Computed values

Q: What does r2SCAN meta-GGA give for Ti2CuAl in P4/mmm?
A: The states at the Fermi level is 0.55 per eV per atom.

Q: What does r2SCAN meta-GGA give for SrMgAu2 in R-3m?
A: The states at the Fermi level is 0.41 per eV per atom.

Task: estimate the r²SCAN+rVV10 result for BaSr3Pt2 in C2/m.
Answer: states at the Fermi level 0.40 per eV per atom

Q: What does r2SCAN meta-GGA give for RuMo₅V₆ in Immm, No. 71?
A: The states at the Fermi level is 0.55 per eV per atom.

Task: estimate the r2SCAN meta-GGA result for CaZrNbIr2 in I-4m2.
Answer: states at the Fermi level 0.51 per eV per atom

Q: What does r2SCAN meta-GGA give for Zr2CP in R-3m?
A: The states at the Fermi level is 0.32 per eV per atom.

Q: What does r2SCAN meta-GGA give for In₄Sr₂Ba₃ in P-3m1, No. 164?
A: The states at the Fermi level is 0.72 per eV per atom.

Task: estimate the r2SCAN meta-GGA result for TaNb4In in C2/m.
Answer: states at the Fermi level 0.93 per eV per atom

Task: estimate the r2SCAN meta-GGA result for Ag₂ScCa in P4/mmm, No. 123.
Answer: states at the Fermi level 0.76 per eV per atom

Q: What does r2SCAN meta-GGA give for ordered Hf₀.₅Zr₀.₅Zn₃ in P-6m2, No. 187?
A: The states at the Fermi level is 0.44 per eV per atom.

Task: estimate the r2SCAN meta-GGA result for tricobalt boride in I-4, No. 82.
Answer: states at the Fermi level 0.72 per eV per atom

Task: estimate the r2SCAN meta-GGA result for InAuMg₂La in I4mm, No. 107.
Answer: states at the Fermi level 0.80 per eV per atom

Q: What does r2SCAN meta-GGA give for SnCoLa₃ in P-1, No. 2?
A: The states at the Fermi level is 0.81 per eV per atom.

Task: estimate the r²SCAN+rVV10 result for Ba₂GeN in Pnma, No. 62.
Answer: states at the Fermi level 0.73 per eV per atom

Q: What does r²SCAN+rVV10 give for YCa₂Sr₃Te₆ in C2/m, No. 12?
A: The states at the Fermi level is 0.23 per eV per atom.

Q: What does r2SCAN meta-GGA give for Bi₂BaRb₂O₇ in I4/mmm, No. 139?
A: The states at the Fermi level is 0.19 per eV per atom.